* beta-gallia, Al at an interstitial site, at the global minimum of its migration energy profile: HSE (remark: a rival form or path lies close; not checked against measurements) lowest principal value of the elastic dipole (positive if it expands the crystal) (charge +3, Fermi level at the valence band top) 7.3 eV, middle principal value of the elastic dipole (positive if it expands the crystal) (charge +3, Fermi level at the valence band top) 15.1 eV, highest principal value of the elastic dipole (positive if it expands the crystal) (charge +3, Fermi level at the valence band top) 20.0 eV
* gallium(III) nitride (GaN), Li at an interstitial site, at the global minimum of its migration energy profile: GGA-PBEsol (remark: not checked against measurements) lowest principal value of the elastic dipole (positive if it expands the crystal) (charge +1, Fermi level at the valence band top) 4.0 eV, middle principal value of the elastic dipole (positive if it expands the crystal) (charge +1, Fermi level at the valence band top) 7.5 eV, highest principal value of the elastic dipole (positive if it expands the crystal) (charge +1, Fermi level at the valence band top) 7.5 eV